orthorhombic TaNbO₅ in #25 (-3% uniaxial strain along [001]) was studied in HSE06@PBE, where its calculated min. direct gap equals 4.329 eV.

cubic Cs₂GeCl₆ in #225 was studied in PBE0@PBE, where its calculated min. direct gap equals 4.271 eV.

In2GaP3 in Imm2 (-0.8% uniaxial strain along [001]) was studied in PBEsol, where its calculated min. direct gap equals 0.839 eV.

tetragonal HfZrTi₂O₈ in #119 (on the lattice of HfZrSi2O8) was studied in r2SCAN, where its calculated min. direct gap equals 4.503 eV.